DFT results

La3NiAlS7 [No. 173] by DFT (r2SCAN) → number of electrons in occupied 3p states per S atom 4.8, normalized first moment of the occupied S 3p projected density of states about the VBM -2.14 eV
hexagonal gallium telluride by r²SCAN+rVV10 → number of electrons in occupied 4s states per Ga atom 1.2, normalized first moment of the occupied Ga 4s projected density of states about the VBM -7.08 eV, number of electrons in occupied 4p states per Ga atom 1.9, number of electrons in occupied 5s states per Te atom 1.7, normalized first moment of the occupied Te 5s projected density of states about the VBM -11.55 eV, number of electrons in occupied 5p states per Te atom 4.2
Na3Sc2SbTe6 [No. 12] by r²SCAN+rVV10 → number of electrons in occupied 3d states per Sc atom 1.6, normalized first moment of the occupied Sc 3d projected density of states about the VBM -1.99 eV, number of electrons in occupied 5s states per Sb atom 1.9, normalized first moment of the occupied Sb 5s projected density of states about the VBM -8.42 eV, number of electrons in occupied 5p states per Sb atom 2.6, number of electrons in occupied 5s states per Te atom 1.8
CH3KN2O [No. 61] by r²SCAN+rVV10 → number of electrons in occupied 3p states per K atom 6.0, normalized first moment of the occupied K 3p projected density of states about the VBM -11.90 eV, number of electrons in occupied 2p states per C atom 1.7, normalized first moment of the occupied C 2p projected density of states about the VBM -5.61 eV, number of electrons in occupied 2p states per O atom 4.8, normalized first moment of the occupied O 2p projected density of states about the VBM -2.63 eV
Y2Fe3Ga9 [No. 63] by DFT (r2SCAN) → number of electrons in occupied 4d states per Y atom 2.3, mean energy of the filled yttrium 4d states measured from the Fermi level -2.66 eV, number of electrons in occupied 3d states per Fe atom 6.8, mean energy of the filled iron 3d states measured from the Fermi level -2.24 eV, number of electrons in occupied 4s states per Ga atom 1.1, mean energy of the filled gallium 4s states measured from the Fermi level -6.69 eV
L10 PdAu by DFT (r2SCAN) → number of electrons in occupied 4d states per Pd atom 9.4, mean energy of the filled palladium 4d states measured from the Fermi level -2.02 eV, number of electrons in occupied 5d states per Au atom 9.7, mean energy of the filled gold 5d states measured from the Fermi level -3.98 eV
La3Al3Si2 [No. 63] by DFT (r2SCAN) → number of electrons in occupied 3p states per Si atom 2.9, mean energy of the filled silicon 3p states measured from the Fermi level -2.84 eV
EuAg3P2S8 [No. 15] by DFT (r2SCAN) → number of electrons in occupied 4d states per Ag atom 9.8, mean energy of the filled silver 4d states measured from the Fermi level -3.19 eV, number of electrons in occupied 5d states per Eu atom 1.6, number of electrons in occupied 4f states per Eu atom 6.6, mean energy of the filled europium 4f states measured from the Fermi level -0.71 eV, number of electrons in occupied 3p states per P atom 2.8
C12H24INaO6 [R-3] by r²SCAN+rVV10 → number of electrons in occupied 5p states per I atom 5.8, normalized first moment of the occupied I 5p projected density of states about the VBM -0.07 eV
ScZrZn2Ga2 [No. 164] by DFT (r2SCAN) → number of electrons in occupied 4s states per Ga atom 1.3, mean energy of the filled gallium 4s states measured from the Fermi level -7.07 eV, number of electrons in occupied 4p states per Ga atom 3.0, mean energy of the filled gallium 4p states measured from the Fermi level -2.76 eV
SrCa2P2 [P-3m1] by r²SCAN+rVV10 → number of electrons in occupied 3p states per P atom 5.0, normalized first moment of the occupied P 3p projected density of states about the VBM -0.82 eV
Hf3GeN2 [No. 194] by DFT (r2SCAN) → number of electrons in occupied 5d states per Hf atom 2.7, mean energy of the filled hafnium 5d states measured from the Fermi level -3.82 eV, number of electrons in occupied 4s states per Ge atom 1.4, mean energy of the filled germanium 4s states measured from the Fermi level -9.21 eV, number of electrons in occupied 4p states per Ge atom 2.7, mean energy of the filled germanium 4p states measured from the Fermi level -3.64 eV
pentascandium octachloride [No. 12] by r²SCAN+rVV10 → number of electrons in occupied 3d states per Sc atom 1.7, mean energy of the filled scandium 3d states measured from the Fermi level -2.98 eV, number of electrons in occupied 3p states per Cl atom 5.4, mean energy of the filled chlorine 3p states measured from the Fermi level -6.38 eV
Li5YO4 [No. 10] by DFT (r2SCAN) → number of electrons in occupied 4d states per Y atom 1.3, normalized first moment of the occupied Y 4d projected density of states about the VBM -2.09 eV, number of electrons in occupied 2p states per O atom 5.3, normalized first moment of the occupied O 2p projected density of states about the VBM -1.34 eV
(NH4)2NaCrF6 [Fm-3m] by r²SCAN+U → number of electrons in occupied 3d states per Cr atom 3.9, normalized first moment of the occupied Cr 3d projected density of states about the VBM -2.03 eV, number of electrons in occupied 2p states per N atom 4.2, normalized first moment of the occupied N 2p projected density of states about the VBM -7.83 eV, number of electrons in occupied 1s states per H atom 0.4, normalized first moment of the occupied H 1s projected density of states about the VBM -7.84 eV
Cs4PbMg3F12 [No. 166] by DFT (r2SCAN) → number of electrons in occupied 5p states per Cs atom 5.9, normalized first moment of the occupied Cs 5p projected density of states about the VBM -5.67 eV, number of electrons in occupied 6s states per Pb atom 1.9, normalized first moment of the occupied Pb 6s projected density of states about the VBM -4.15 eV, number of electrons in occupied 6p states per Pb atom 0.7, normalized first moment of the occupied Pb 6p projected density of states about the VBM -3.48 eV
YZnInSe3 [No. 63] by r²SCAN+rVV10 → number of electrons in occupied 4p states per Se atom 4.8, normalized first moment of the occupied Se 4p projected density of states about the VBM -2.68 eV
CrRh3Se4 [P-43m] by DFT (r2SCAN) → number of electrons in occupied 3d states per Cr atom 5.2, mean energy of the filled chromium 3d states measured from the Fermi level -2.28 eV, number of electrons in occupied 4d states per Rh atom 8.2, mean energy of the filled rhodium 4d states measured from the Fermi level -2.76 eV, number of electrons in occupied 4p states per Se atom 4.2, mean energy of the filled selenium 4p states measured from the Fermi level -4.67 eV
Nb4GeC2P [P-6m2] by DFT (r2SCAN) → number of electrons in occupied 2p states per C atom 3.2, mean energy of the filled carbon 2p states measured from the Fermi level -4.67 eV, number of electrons in occupied 3p states per P atom 3.6, mean energy of the filled phosphorus 3p states measured from the Fermi level -4.24 eV
Au4Sn2Sb [No. 11] by DFT (r2SCAN) → number of electrons in occupied 5d states per Au atom 9.7, mean energy of the filled gold 5d states measured from the Fermi level -4.77 eV, number of electrons in occupied 5s states per Sn atom 1.7, mean energy of the filled tin 5s states measured from the Fermi level -6.98 eV, number of electrons in occupied 5p states per Sn atom 2.6, mean energy of the filled tin 5p states measured from the Fermi level -3.66 eV
Cu2CoTi3(PO4)6 [P1] by r²SCAN+U → number of electrons in occupied 3d states per Cu atom 9.2, normalized first moment of the occupied Cu 3d projected density of states about the VBM -4.84 eV, number of electrons in occupied 3d states per Co atom 7.1, normalized first moment of the occupied Co 3d projected density of states about the VBM -2.23 eV, number of electrons in occupied 3d states per Ti atom 1.9, normalized first moment of the occupied Ti 3d projected density of states about the VBM -5.38 eV
Ni9Zn2Ga [No. 123] by DFT (r2SCAN) → number of electrons in occupied 4p states per Ga atom 2.6, mean energy of the filled gallium 4p states measured from the Fermi level -4.35 eV
Sc3WRu4 [No. 166] by DFT (r2SCAN) → number of electrons in occupied 3d states per Sc atom 1.8, mean energy of the filled scandium 3d states measured from the Fermi level -2.16 eV, number of electrons in occupied 5d states per W atom 4.7, mean energy of the filled tungsten 5d states measured from the Fermi level -3.25 eV, number of electrons in occupied 4d states per Ru atom 7.4, mean energy of the filled ruthenium 4d states measured from the Fermi level -2.34 eV
LiReCl6 [C2/m] by r²SCAN+rVV10 → number of electrons in occupied 5d states per Re atom 4.8, normalized first moment of the occupied Re 5d projected density of states about the VBM -3.92 eV, number of electrons in occupied 3p states per Cl atom 5.3, normalized first moment of the occupied Cl 3p projected density of states about the VBM -2.83 eV